DFT results

Sn2Ba3As4 (P21/c) (+3.6% uniaxial strain along [001], other dimensions held) was studied in DFT-LDA, where its hole conductivity effective mass (directional harmonic mean) equals 1.060 m_0 and its σ (uniaxial, tension positive) equals 2.429 GPa.
Within PBE+D3(BJ), GaCuO2 (P3m1) (+0.5% biaxial strain in the (0001) plane) is found to have a cell length a of 3.228 Å, a length of lattice vector c of 15.59 Å, a mass density of 5.851 g/cc, a ⟨dNN⟩ of 1.928 Å, a minimum first-shell coordination distance d_min of Cu of 1.864 Å and a longest Cu bond length in the first coordination shell of 2.133 Å. Experimentally, unstrained GaCuO2 (R-3m) has a density of 6.034 g/cm³ (X-ray).
MnFePtPd9 (P3m1) was studied in optB88-vdW, where its magnetic moment per atom equals 0.83 μ_B/atom.
Hg6Si2O7 (C2/m) was studied in HSE06@PBE, where its theoretical direct band gap equals 2.553 eV.
Within r2SCAN meta-GGA, Co8Mo2NbTa (P3m1) (+2% uniaxial strain along [1-100]) (remark: doubtful) is found to have an energy relative to the unstrained structure of 3.281 meV per atom and a σ (uniaxial, tension positive) of 4.021 GPa.
VTa3O8 (P2/m) (+2% biaxial strain in the (001) plane) was studied in r2SCAN meta-GGA (remark: doubtful: the cell isn't fully relaxed), where its mean density of states in a window of roughly ±0.4 eV centred on EF equals 0.376 states/eV per atom, its spin polarisation in the vicinity of the Fermi level equals 48.85 %, its maximum spin magnetic moment on a single atom equals 2.377 μ_B, its energy relative to the unstrained structure equals 5.625 meV per atom and its mean in-plane stress σ∥ (positive = tensile) equals 3.910 GPa.
Ge2SiN4 (Pm) (+1% uniaxial strain along [010]) was studied in HSE06 hybrid DFT, where its theoretical bandgap energy equals 4.64 eV.
Within DFT (PBEsol), AlYO3 (I4/mcm) (remark: doubtful) is found to have a hole conductivity effective mass (directional harmonic mean) of 0.961 m_0.
Within PBE+D3(BJ), B4N3As (Imm2) is found to have a theoretical bandgap energy of 0.00 eV.
Co6TiCdC2 (P4/mmm) was studied in DFT (PBEsol) (remark: doubtful), where its mean density of states in a window of roughly ±0.2 eV centred on EF equals 0.532 states/eV per atom.
Within DFT-LDA, SnHfO4 (Cmmm) (-0.8% biaxial strain in the (100) plane) is found to have a cell volume per atom of 11.8 Å3/atom.
Within DFT (PBE), CuAu-ordered Ga0.5Al0.5N (+1% biaxial strain in the (001) plane) is found to have a cell length a of 3.200 Å, a length of lattice vector c of 4.414 Å, a mass density of 4.583 g/cc, a ⟨dNN⟩ of 1.929 Å, a minimum first-shell coordination distance d_min of N of 1.913 Å and a longest N bond length in the first coordination shell of 1.975 Å.
LuBiGa2O6 (P4/mmm) was studied in HSE06@PBE, where its theoretical bandgap energy equals 3.57 eV.
HfAl2PbO6 (P4/mmm) (at 6 GPa) was studied in HSE06@PBE, where its theoretical direct band gap equals 4.133 eV.
Within PBE+D3(BJ), KI3 (I4/mmm) (remark: doubtful) is found to have a mean density of states in a window of roughly ±0.2 eV centred on EF of 0.583 states/eV per atom.
Within DFT (PBEsol), a two-dimensional structure of NbSe2 (+2% uniaxial strain along a shortest lattice vector, other dimensions held) is found to have a mean density of states in a window of roughly ±0.2 eV centred on EF of 0.878 states/eV per atom, an energy relative to the unstrained structure of 3.271 meV per atom and a 2D uniaxial stress σ (positive in tension) of 1.757 N/m.